Calculated properties

Formula & Space group & Case & Functional & Remark & Result \\
\hline
orthorhombic GeTe & Pmma & - & r2SCAN+rVV10 & - & DOS near E_F (about ±0.2 eV) 0.213 states/eV per atom; average electron speed at the Fermi level 4.542 10⁵ m/s \\
hexagonal Ni6CuGe & P-6m2 & +1% strain applied along the [1-100] axis & MACE-MPA-0 (machine-learned potential) & - & strain energy 0.624 meV per atom; uniaxial tensile stress (negative in compression) 1.778 GPa \\
monoclinic C6H3F3 & C2/c & at a pressure of 3 GPa & HSE06+BSE & - & binding energy E_b of the lowest-energy direct exciton 2.205 eV; photon energy of the first optically allowed exciton resonance 4.054 eV; refractive index at 589 nm including excitonic effects 1.811 \\
rhombohedral IrNi2AgO6 & R3 & - & r2SCAN+rVV10 & doubtful & DOS near E_F (about ±0.2 eV) 0.588 states/eV per atom; spin polarization near the Fermi level -4.81 %; largest local magnetic moment (spin contribution) 1.416 μB \\
rhombohedral NpO2F2 & R-3m & +3% strain applied along the [11-20] axis & rVV10+SOC & - & largest local magnetic moment (spin contribution) 0.848 μB; magnitude of the largest atomic orbital magnetic moment 0.609 μB \\
tetragonal Ti4O5 & I4/m & (100)-plane biaxial strain: -2% & PET-OMat-S (machine-learned potential) & - & average volume per atom 10.0 Å3/atom \\
trigonal PtAgF6 & P-31c & - & SevenNet-l3i5 (machine-learned potential) & - & θ_D from the mean sound velocity 164.5 K \\
monoclinic Cd8Cu & C2/m & - & PBEsol & - & DOS near E_F (about ±0.2 eV) 0.276 states/eV per atom \\
orthorhombic MgMn2SSe2 & Imm2 & at the lattice parameters of MgZn2SSe2 & PBEsol & - & incompressibility 63 GPa \\
tetragonal Pt2Pd3 & I4/mmm & - & EAM (force field) & - & average volume per atom 14.7 Å3/atom \\
tetragonal CoInSn & P4mm & at a pressure of 4 GPa & LAK & - & DOS near E_F (about ±0.2 eV) 0.402 states/eV per atom; spin polarization near the Fermi level -14.26 %; largest local magnetic moment (spin contribution) 1.135 μB \\
tetragonal Ba2GaO3Br & P4/nmm & at a pressure of 3 GPa & HSE06 & - & average electron effective mass 0.38 m_e \\
monoclinic Ba2Y2O5 & C2/m & - & SCAN & - & average electron effective mass 0.71 m_e \\
tetragonal Ca2Ni4AgSb3 & P-4m2 & at the lattice parameters of Ca2Pd4AgSb3 & HSE06 & doubtful & DOS near E_F (about ±0.2 eV) 0.440 states/eV per atom \\
orthorhombic C3H5As3O8 & Cmc21 & - & rVV10 & - & calculated band gap 1.58 eV \\
rhombohedral Ti3VC3N & R3m & - & WC & - & DOS near E_F (about ±0.2 eV) 0.342 states/eV per atom \\